Computed values

Sr4N2BrI [R-3m], P substituting for N, 1 in 8
functional: HSEsol
calculated largest gap near EF: 2.548 eV
calculated E_LUMO − E_HOMO: 2.548 eV

CdSe₂Te₃Zn₄ [Cm, #8], neutral Se monovacancy (next to 2 Cd and 2 Zn), calculated in a cell of 30 atoms
functional: HSE
calculated largest gap near EF: 1.897 eV
calculated E_LUMO − E_HOMO: 1.897 eV